Calculated properties

1. a-Ga$_{2}$O$_{3}$, Ga atom (bonded to 4 O at 1.82 to 1.87 Å) (the lower in coupling of 2 such), pristine, quenched model 8: r²SCAN with semicore states (remark: such values missed their lab check; a learned potential made the glass) quadrupole coupling C_Q of ⁷¹Ga -17.8 MHz
2. amorphous gallium zinc oxide with an atomic Ga:Zn ratio of 2:1, Ga atom (bonded to 4 O at 1.86 to 1.91 Å), pristine, quenched model 6: LAK on r²SCAN geometries (remark: such values missed their lab check; a learned potential made the glass) quadrupole coupling C_Q of ⁷¹Ga -18.9 MHz
3. amorphous indium gallium oxide with an atomic In:Ga ratio of 1:2, Ga atom (bonded to 5 O; to 6 O without the defect; 2.10 Å from the defect) at an O vacancy (charge 0; the missing O was bonded to 2 In and 2 Ga; nearest metals In at 1.8 Å, Ga at 2.1 Å, Ga at 2.1 Å, In at 2.6 Å and Ga at 3.3 Å): LAK on r²SCAN geometries (remark: such values missed their lab check; a learned potential made the glass) quadrupole coupling C_Q of ⁷¹Ga -20.5 MHz
4. amorphous gallium zinc oxide with an atomic Ga:Zn ratio of 5:1, Ga atom (bonded to 4 O at 1.80 to 1.89 Å), pristine, quenched model 3: r²SCAN with semicore states (remark: such values missed their lab check; a learned potential made the glass) quadrupole coupling C_Q of ⁷¹Ga -12.1 MHz
5. amorphous indium gallium oxide with an atomic In:Ga ratio of 1:5, Ga atom (bonded to 5 O; 2.48 Å from the defect) at interstitial H (charge -1; as a hydroxyl; nearest metals Ga at 2.5 Å, Ga at 2.5 Å, Ga at 2.6 Å, Ga at 2.6 Å and Ga at 2.9 Å): r2SCAN meta-GGA (remark: such values missed their lab check; a learned potential made the glass; metals trap two of the electrons, and in HSE06 such forms are almost never as stable as charge +1; includes a lasting rearrangement of the glass) quadrupole coupling C_Q of ⁷¹Ga -21.4 MHz, field-gradient asymmetry η 0.74
6. amorphous 2:3:1 indium-gallium-zinc oxide, Ga atom (bonded to 4 O; 2.78 Å from the defect) at interstitial H (charge -1; as a hydroxyl; nearest metals Ga at 2.6 Å, Ga at 2.6 Å, Ga at 2.8 Å, Ga at 3.4 Å and Zn at 3.4 Å): r2SCAN meta-GGA (remark: such values missed their lab check; a learned potential made the glass; it may ionize in a larger cell; metals trap two of the electrons, and in HSE06 such forms are almost never as stable as charge +1) quadrupole coupling C_Q of ⁷¹Ga 15.1 MHz, field-gradient asymmetry η 0.64
7. amorphous In-Ga-Zn oxide (In:Ga:Zn = 1:4:1), Ga atom (bonded to 5 O; 3.47 Å from the defect) at an O vacancy holding two H (charge 0; as two H on metals; the missing O was bonded to 1 In, 1 Ga and 1 Zn; nearest metals Ga at 1.7 Å, Zn at 2.1 Å, In at 2.3 Å, Ga at 3.3 Å and Ga at 3.7 Å): LAK on r²SCAN geometries (remark: such values missed their lab check; a learned potential made the glass) quadrupole coupling C_Q of ⁷¹Ga 23.7 MHz
8. amorphous gallium zinc oxide with an atomic Ga:Zn ratio of 1:1, Ga atom (bonded to 4 O; 3.27 Å from the defect) at interstitial H (charge +1; as a hydroxyl; nearest metals Zn at 2.4 Å, Zn at 2.4 Å, Zn at 2.4 Å, Zn at 2.7 Å and Ga at 2.7 Å): HSE06 on r²SCAN geometries (remark: such values missed their lab check; a learned potential made the glass) quadrupole coupling C_Q of ⁷¹Ga 15.9 MHz
9. amorphous indium gallium oxide with an atomic In:Ga ratio of 1:1, Ga atom (with a share of the trapped electrons; neighbours O at 1.90, 1.90 and 2.00 Å; nearest metal Ga at 2.55 Å; 1.46 Å from the defect) at an O vacancy (charge 0; the missing O was bonded to 1 In and 2 Ga; nearest metals Ga at 1.5 Å, Ga at 1.7 Å, In at 2.3 Å, In at 3.5 Å and In at 3.6 Å): HSE06 on r²SCAN geometries (remark: such values missed their lab check; a learned potential made the glass; the sign means little, as η is near 1) quadrupole coupling C_Q of ⁷¹Ga 26.2 MHz, field-gradient asymmetry η 0.95